LAK on r²SCAN geometries predicts that an O atom (bonded to 2 In, 1 Ga and 1 Zn; to 2 In and 1 Ga without the defect; 3.02 Å from the defect) at interstitial H (charge -1; as a hydroxyl; nearest metals Zn at 2.4 Å, Ga at 2.5 Å, In at 2.6 Å, In at 2.7 Å and Zn at 3.0 Å) in a-InGaZnO4 (cooling rate 3 K/ps) (remark: such values missed their lab check; a learned potential made the glass; it may ionize in a larger cell; metals trap two of the electrons, and in HSE06 such forms are almost never as stable as charge +1; includes a lasting rearrangement of the glass; the sign means little, as η is near 1) has a ¹⁷O quadrupolar coupling constant C_Q of 2.06 MHz. r²SCAN on r²SCAN+rVV10 geometries predicts that an Al atom (in AlCl2; bonded to 2 Cl, and to 2 O of the surface) of the adsorbed product of the step O-H* + AlCl3 → O-AlCl2* + HCl on α-cristobalite SiO2(101) with 4.9 single silanols per nm² (coverage 0.61 per nm²) (remark: the product may have lower forms) has a ground-state QTAIM charge of Al of 2.44 e, a final-state Bader charge of Al, including the core-hole charge of 2.77 e and a ΔN_Bader of the adsorbate (core-hole state minus ground state, overestimates charge transfer) of 0.26.